Al₄SiC₄(1 0 0) surface (Pnma, no. 62) by r2SCAN (remark: may be polar) → surface energy 2.06 J/m2
KOsO3 (Pm-3m) by r2SCAN → volume 11.8 Å³/atom